Computed values

formula  symmetry  system  theory  pair binding energy ((Al_Si–H_i)⁰ formed from Al_Si⁻¹ + H_i⁺¹, positive = bound) [eV]  pair binding energy ((Al_Si–H_i)⁻² formed from Al_Si⁻¹ + H_i⁻¹, positive = bound) [eV]
beta-silicon nitride  P63/m  Al-H pair (Al_Si–H_i)  PBE0  0.94  -0.44